Computed values

Task: estimate the r2SCAN result for Mn at the coincidence interface of Ru(0001) with Ta-terminated WC-type TaN(0001) (one solute atom per 1.01 nm², matched at 16:13 surface cells, rotated by 13.9°, TaN strained by 2.2% and 2.2%) (remark: not checked against measurements; an idealized interface, with no sites tried inside the TaN; the host has moments that may be an artifact; the conductor would break within itself first).
Answer: surface segregation energy, substitutional solute in bulk Ru to the TaN fracture surface, negative if bound -0.28 eV